Simulation summary

We ran DFT (r2SCAN) on a thin film exposing the (110) face of Mg$_{3}$Ir$_{2}$Ag (≈11-Å-thick layer with the outermost Ag substituted by Pd, indices in the ordered crystal's lattice basis) and found that its WF is 4.3 eV.
When Cs2NaLiSe2 [P-4m2] is calculated with DFT (r2SCAN), the elastic tensor component C$_{44}$ is 6.65 GPa, the Voigt-Reuss-Hill Poisson ratio ν$_{VRH}$ is 0.299, the longitudinal sound velocity v$_{l}$ (polycrystalline) is 2.910 km/s, the transverse wave speed c$_{T}$ in a polycrystalline solid is 1.558 km/s and the Debye temperature from elastic constants is 163.6 K.
We ran r²SCAN+D3(BJ)-ATM+SOC on Pd-site Ag ($\mathrm{Ag_{Pd}}$) (next to 8 Pd and 4 Ta) in TaPd$_{7}$ [C2/m, No. 12] (1 out of 28) (remark: doubtful: it includes the strain energy of another functional's geometry) and found that its substitution energy E$_{sub}$ is 1.1 eV.
When the (11-20) surface of KCaBiI6 [P312] (3.9 Å film) is calculated with hybrid DFT (HSE06), the theoretical direct band gap is 2.965 eV.